First-principles data

When CH2C adsorbed on Ir(111) is calculated with r2SCAN+rVV10//rev-vdW-DF2 (remark: the same calculation in rev-vdW-DF2 missed its lab check), the E_form using CH4 gas and H2 gas as references is 1.41 eV.
When CH2C(N)CO adsorbed on Cu(111) is calculated with optB88-vdW//rev-vdW-DF2 (remark: the same calculation in rev-vdW-DF2 missed its lab check), the ΔE_form (ref. CH4(g), NH3(g), H2O(g), H2(g)) is 5.99 eV.
We ran DD-PBE0 on interstitial O in amorphous In-Zn oxide (In:Zn = 1:3) (at a site where it rests at charge 0 as a peroxide ion, with O bonded to Zn at 1.94 Å, In at 2.17 Å, and O bonded to Zn at 1.98 Å, In at 2.24 Å, In at 2.63 Å, Fermi level at the conduction band minimum, against ½O2) (remark: a learned potential made the glass; not checked against measurements, and a related check on crystals missed; one site in one model; includes a lasting rearrangement of the glass) and found that its energy required to form the defect in charge state -2 is -0.94 eV.
We ran r2SCAN+rVV10//rev-vdW-DF2 on Mo(PF3)3 on Si-terminated hexagonal MoSi2(10-11) (remark: the same calculation in rev-vdW-DF2 missed its lab check) and found that its reaction energy to form it from solid molybdenum and gaseous HF, PH3 and H2 is -8.22 eV.